Simulation summary

compound & system & method & remark & C_Q(⁷¹Ga) [MHz] \\
\hline
a-InGaZnO$_4$ model prepared by cooling at 270 K/ps & Ga atom (bonded to 4 O; 3.46 Å from the defect) at interstitial H (charge -1; as H on metal; nearest metals Zn at 1.7 Å, In at 1.9 Å, Ga at 2.9 Å, In at 3.1 Å and Ga at 3.5 Å) & HSE06 on r²SCAN geometries & such values missed their lab check; a learned potential made the glass; usually not the lowest form at this charge; includes a lasting rearrangement of the glass & -16.3 \\